First-principles data

With PW6B95-D3(BJ)//ωB97X-D3(BJ), we obtain for the silylation channel of the gas-phase MoI₄ + SiH₂Cl₂ reaction leading to Mo(SiHCl₂)I₃ + HI (remark: not checked against measurements) a ΔH_r(T = 298 K) of 92.0 kJ mol⁻¹.
With ωB97M-V//ωB97X-D3(BJ), we obtain for the gas-phase reaction Sc(N(CH₃)₂)3 + OH → Sc(CH₃NCH₂)(N(CH₃)₂)2 + H₂O (remark: this method missed its lab check on transition metals' reaction enthalpies) a ΔH_r(T = 298 K) of -150.2 kJ mol⁻¹, a Gibbs free energy of reaction at 100 °C and 1 bar of -157.3 kJ mol⁻¹, a Gibbs free energy of reaction at 200 °C and 1 bar of -159.3 kJ mol⁻¹, a Gibbs free energy of reaction at 300 °C and 1 bar of -161.3 kJ mol⁻¹ and a Gibbs free energy of reaction at 400 °C and 1 bar of -163.3 kJ mol⁻¹.